We ran r²SCAN on HSE06 geometries on the Cu–Zn complex (Cu<sub>i</sub>–Zn<sub>Si</sub>) in diamond cubic Si (charge 0, spin 1/2, about Cs symmetry, nucleus: Zn with 4 Si at 2.27 to 2.55 Å and 1 Cu at 2.32 Å, part of the defect, 2.55 Å from the atom with the most spin) and found that its net spin on the atom (in its Voronoi cell) is 0.082 electrons.